First-principles data

Q: What does HSE06 hybrid DFT give for the (B_Si + Be_Si) complex in 4H-SiC (in its lowest form at each charge) (remark: the pair may not be bound; not checked against measurements)?
A: The CTL (-1/-2) referenced to the valence band edge, cell volume changed hydrostatically by -1.5% is 1.261 eV, the CTL (-1/-2) referenced to the valence band edge, cell volume changed hydrostatically by +1.5% is 1.270 eV, the ε(-1/-2) − E_VBM at -2% biaxial (001) strain is 1.217 eV, the ε(-1/-2) − E_VBM at +2% biaxial (001) strain is 1.152 eV, the ε(-1/-2) − E_VBM for the lowest-energy orientation under [100] uniaxial stress at -1% strain is 1.234 eV and the ε(-1/-2) − E_VBM for the lowest-energy orientation under [100] uniaxial stress at +1% strain is 1.253 eV.